Crystal	Symmetry	Theory	Volume per atom [Å³ per atom]
Ag2BeSiS4	Pc	r2SCAN+rVV10	19.0
Hg<sub>3</sub>Cd<sub>2</sub>Be<sub>5</sub>Te<sub>10</sub>	C2, No. 5	r2SCAN+rVV10	27.7
Sc<sub>2</sub>Fe<sub>2</sub>RuAl	C2/m, No. 12	DFT (r2SCAN)	15.8
Rb<sub>2</sub>In<sub>3</sub>Re<sub>5</sub>O<sub>20</sub>	C2/c, No. 15	DFT (r2SCAN)	18.2
Rb<sub>2</sub>La<sub>2</sub>Ta<sub>2</sub>O<sub>9</sub>	P4/mmm, No. 123	DFT (r2SCAN)	18.2
LiCaCuZrF<sub>8</sub>	I-4, No. 82	hybrid DFT (HSE06)	12.3
Cs3Pd4PbSn	Cm	r2SCAN+rVV10	39.6
Ti<sub>2</sub>Al<sub>4</sub>C<sub>5</sub>	R-3m, No. 166	DFT (r2SCAN)	10.9
Hf<sub>3</sub>PbB<sub>5</sub>	P-6m2, No. 187	DFT (r2SCAN)	12.6
ZrBeSi	P6<sub>3</sub>/mmc, No. 194	DFT (r2SCAN)	14.5
Ca<sub>3</sub>Mg<sub>5</sub>F<sub>16</sub>	P2/c, No. 13	r2SCAN+rVV10	11.8
Y<sub>3</sub>Hf<sub>3</sub>TiN<sub>8</sub>	R-3m, No. 166	DFT (r2SCAN)	13.1